Simulation summary

We ran transition-state theory on rev-vdW-DF2//r²SCAN+rVV10 (no better than guessing on published processes) on the initial uptake of HfCl4 after the inhibitor pyridine (100 Pa; a full layer wherever it stays) on bare Cu(111) vs. monoclinic ZrO₂(1̄11) hydroxylated to 4.5 nm⁻² bridging OH (precursor gas at 10 Pa) (remark: this method missed its lab check on sticking probabilities; first steps on ideal surfaces, not a film's selectivity; the limits are for a further step that takes 1 s or no time; this approach missed its lab check on selectivity; uptake on Cu(111) is rough; uptake on ZrO2 may be too high) and found that its lower limit of log10 of the uptake rate on Cu(111) over that on ZrO2 (150 °C) is -8.8, its lower limit of log10 of the uptake rate on Cu(111) over that on ZrO2 (250 °C) is -10.2, its lower limit of log10 of the uptake rate on Cu(111) over that on ZrO2 (350 °C) is -11.1, its upper limit of log10 of the uptake rate on Cu(111) over that on ZrO2 (150 °C) is 0.0, its upper limit of log10 of the uptake rate on Cu(111) over that on ZrO2 (250 °C) is 0.0 and its upper limit of log10 of the uptake rate on Cu(111) over that on ZrO2 (350 °C) is -0.1.